PBEsol run on Li6InSn (space group P-6m2) finished: computed band gap = 0.00 eV
WC run on Mg3ZnSe4 (space group R-3m) finished: lowest optical phonon at the zone centre (negative if imaginary) = 55.29 cm⁻¹
SevenNet-l3i5 (machine-learned potential) run on CoEuGe3 (space group I4mm) finished: lowest optical phonon at the zone centre (negative if imaginary) = 78.72 cm⁻¹
r2SCAN run on PbAlMn (space group Pnma) finished: formation energy = 0.16 eV per atom
PET-MAD-S 1.6 (machine-learned potential) run on ordered CaSe0.5Te0.5 (space group R-3m) finished: volume = 29.3 Å³ per atom
LDA run on ordered Sc0.25Al0.75N (space group Amm2), -2.4% uniaxial strain along [010] finished: computed smallest direct gap = 3.089 eV
PBEsol run on ordered Mg0.5Zn1.5Cu (space group P6/mmm) finished: lowest optical phonon at the zone centre (negative if imaginary) = 20.15 cm⁻¹, resistivity from phonons at 300 K (in the basal plane) = 11.91 μΩ cm, resistivity from phonons at 300 K (along c) = 6.447 μΩ cm, electron-phonon coupling constant λ = 0.365, electrons' mean free path at 300 K = 12.36 nm
r2SCAN run on PbGe3O8 (space group Cmmm) (remark: without LO-TO splitting) finished: highest zone-center phonon = 807 cm⁻¹
PET-OMAD-S (machine-learned potential) run on HfSn2GeO8 (space group C2/m) finished: bulk modulus = 202 GPa
EAM (force field) run on Co4WMoTi6 (space group I4/mmm) finished: transverse speed of sound in a polycrystal = 2.697 km/s, elastic Debye temperature = 364.4 K
PBEsol run on GaBN2 (space group Pmc21) finished: mean lattice thermal conductivity at 300 K = 74.56 W/(m K), mean lattice thermal conductivity at 300 K with a single isotope of each element = 79.88 W/(m K)
PBEsol run on Ga2In2NSb3 (space group P3m1) finished: density of states within about 0.2 eV of the Fermi level = 0.196 states/eV per atom